## hafnium nickel antimonide (HfNi6Sb) [P4/mmm]
DFT-r2SCAN results
shear elastic modulus: 88.8 GPa
Young's modulus of elasticity: 231 GPa
Poisson's ratio ν: 0.30
D_calc: 10.8 g/cc
bulk modulus (K): 193 GPa
AU: 0.26